Calculations on C₄H₇BrINS₂ (Cc) with r²SCAN (remark: doubtful) yield a harmonic mean of the directional hole effective masses of 2.729 m₀.
Calculations on delafossite CoO₂Pd (R3̄m) with r²SCAN yield a volume of 10.2 Å³/atom.
Calculations on ReRh₅Ni₂ intermetallic (I4/mmm) (under an applied pressure of 4 GPa) with GGA-PBEsol yield a volume of 12.7 Å³/atom.
With rSCAN, we obtain for CuTiN₂ (copper titanium nitride) (Pnma) a calculated VBM–CBM gap of 0.00 eV.
Calculations on V₂PdAuS₄ (vanadium palladium gold sulfide) (P3̄1m) with MGGAC yield a calculated VBM–CBM gap of 0.00 eV.
Calculations on Mg₃O₈Si₂Sn (C2/m) with evGW0@PBEsol yield a calculated VBM–CBM gap of 3.97 eV.
Calculations on Hg₂Mg₅S₄Se₃ (R3m) (+4.5% equibiaxial strain in (112̄0)) with GGA-PBEsol yield a strain energy per atom of 24.02 meV/atom and a ⟨σ∥⟩ (tension positive) of 3.529 GPa.
With PET-MAD-S 1.6 (machine-learned potential), we obtain for PdGaF₆ (palladium gallium fluoride) (P1̄) a bulk elastic modulus of 42 GPa.